When SrYZn$_4$ in Immm is calculated with HISS, the calculated band-gap energy is 0.00 eV.
When IrPdCuGa in F$\bar{4}$3m ((001) biaxial strain, ε = +1%) is calculated with HSEsol+SOC, the calculated band-gap energy is 0.00 eV.
We ran GAM on PtPd$_6$Cu in Fm$\bar{3}$m and found that its calculated band-gap energy is 0.00 eV.
When La2CuGa in Pmm2 is calculated with HSE06, the calculated band-gap energy is 0.00 eV.
We ran r2SCAN on CsBrF$_6$ in R$\bar{3}$m (+2.25% biaxial strain in (11$\bar{2}$0), no Poisson relaxation) and found that its calculated band-gap energy is 4.18 eV.
We ran HSE06 on Ba$_3$Ti$_2$O$_7$ in Fmm2 (pressure: 2.5 GPa) and found that its calculated band-gap energy is 3.55 eV.
When Mg$_2$ScSn in P4/mmm ((001) biaxial strain, ε = -1.2%) is calculated with vdW-DF-cx, the calculated band-gap energy is 0.00 eV.
When Ag$_3$AlGa$_2$O$_6$ in C2/m is calculated with HSE06, the calculated band-gap energy is 2.35 eV.
We ran HSEsol on HgBiSb in P3m1 and found that its calculated band-gap energy is 0.00 eV.
We ran r2SCAN on In$_4$GaP$_2$Sb$_3$ in R3m and found that its calculated band-gap energy is 0.00 eV.
We ran r2SCAN on ZrGe$_2$N$_4$ in R3m and found that its calculated band-gap energy is 1.29 eV.
When LaTiBN in P4/nmm is calculated with HSE06, the calculated band-gap energy is 0.00 eV.
We ran r2SCAN on FeGa2Se4 in I-42m and found that its calculated band-gap energy is 0.49 eV.
When Sc2PbSnO6 in R-3 is calculated with TM, the calculated band-gap energy is 3.30 eV.
When LaSc$_2$Ga$_3$ in P4/mmm is calculated with HSE06, the calculated band-gap energy is 0.00 eV.
We ran vdW-DF2 on TaNi$_2$Si$_2$ in I4/mmm (keeping the HfNi$_2$Si$_2$ lattice) and found that its calculated band-gap energy is 0.00 eV.
When Ta$_2$Ru$_2$PtCo$_3$ in C2/m is calculated with PBEsol, the calculated band-gap energy is 0.00 eV.
We ran MVS on Ga$_5$As$_2$Sb$_3$ in R$\bar{3}$m (keeping the In$_5$As$_2$Sb$_3$ lattice) and found that its calculated band-gap energy is 0.00 eV.
When CoPtSi$_4$ in P4/mmm (pressure: 6 GPa) is calculated with HSE06, the calculated band-gap energy is 0.00 eV.
When CsNaHgTe$_2$ in I$\bar{4}$m2 is calculated with vdW-DF-C09, the calculated band-gap energy is 0.54 eV.
We ran BLYP on Hf$_5$BN$_4$ in I4/m and found that its calculated band-gap energy is 0.00 eV.
When Sc$_2$AsSe in C2/m is calculated with HSE06, the calculated band-gap energy is 0.00 eV.
When RbKNaAs in F-43m is calculated with PBEsol, the calculated band-gap energy is 0.57 eV.
We ran PBEsol on Al$_3$PSb$_2$ in P3m1 (-1.6% [0001] uniaxial strain) and found that its calculated band-gap energy is 0.24 eV.